Compound, Case, Functional, Remark, "Molecular adsorption energy, E(surface + molecule) − E(surface) − E(molecule) [eV]"
amorphous SiO2 surface with an OH density of 4.1 nm⁻², "(diethylamino)trimethylsilane adsorbed, 1.45 nm² surface unit cell", rev-vdW-DF2//r²SCAN+rVV10, not checked against measurements; one patch of a glass that a learned potential made; the slab has a lower form, -0.99